Computed values

When GeInLaZn<sub>2</sub> (Imm2) is calculated with r2SCAN, the electronic density of states near the Fermi level (within about 0.2 eV) is 0.369 states/eV per atom, the orientationally averaged unscreened plasma frequency is 3.252 eV and the orientationally averaged ρλ figure of merit is 28.91 10⁻¹⁶ Ω m².
When VRuCo2 (P4/mmm) is calculated with HSE06, the electronic density of states near the Fermi level (within about 0.2 eV) is 0.579 states/eV per atom, the Fermi velocity averaged over the Fermi surface is 4.773 10⁵ m/s, the G<sub>VRH</sub> is 161.2 GPa, the Young's modulus (Voigt–Reuss–Hill average) is 408.7 GPa, the elastic constant C<sub>11</sub> is 425.3 GPa and the elastic constant C<sub>12</sub> is 266.7 GPa.
When Ti2ZrRh (P4/mmm) is calculated with MS2, the electronic density of states near the Fermi level (within about 0.2 eV) is 1.053 states/eV per atom and the Fermi velocity averaged over the Fermi surface is 2.719 10⁵ m/s.
When Cu<sub>2</sub>InZr (Pmmm) is calculated with PBEsol, the electronic density of states near the Fermi level (within about 0.2 eV) is 0.558 states/eV per atom, the Fermi velocity averaged over the Fermi surface is 5.634 10⁵ m/s, the G<sub>VRH</sub> is 35.22 GPa, the Young's modulus (Voigt–Reuss–Hill average) is 95.90 GPa, the orientationally averaged unscreened plasma frequency is 5.795 eV and the orientationally averaged ρλ figure of merit is 9.534 10⁻¹⁶ Ω m².
When Mg2Zn2S3Te (Cmmm) (on the lattice of Mg2Cd2S3Te) is calculated with MS-PBEl, the electronic density of states near the Fermi level (within about 0.2 eV) is 0.122 states/eV per atom.
When Cu3Pt (R-3m) is calculated with HSE12s, the electronic density of states near the Fermi level (within about 0.2 eV) is 0.297 states/eV per atom and the Fermi velocity averaged over the Fermi surface is 9.293 10⁵ m/s.
We ran LDA on Zr2As (I4/mmm) (at 4 GPa) and found that its electronic density of states near the Fermi level (within about 0.2 eV) is 0.557 states/eV per atom.
We ran r2SCAN on Bi<sub>2</sub>CoO<sub>6</sub> (P-31m) (+2.4% [0001] uniaxial strain) (remark: doubtful: two programs disagree under PBEsol) and found that its electronic density of states near the Fermi level (within about 0.2 eV) is 0.290 states/eV per atom, its spin polarization around the Fermi energy is -94.67 %, its maximum spin magnetic moment on a single atom is 2.712 Bohr magnetons and its longitudinal stress in uniaxial tension (+) or compression (−) is 2.467 GPa.